Crystal & Case & Functional & Remark & Standard-state reduction potential referenced to SHE [V] \\
\hline
aqueous half-reaction [Ru(C2H7NO)(H2O)4]³⁺ + e⁻ ⇌ [Ru(C2H7NO)(H2O)4]²⁺ & ligand, in any protonation state: ethanolamine & r2SCAN-D4/SMD//B3LYP-D4 with 12 explicit outer waters & the method's mean absolute error on like measurements is 0.30 V & -0.29 \\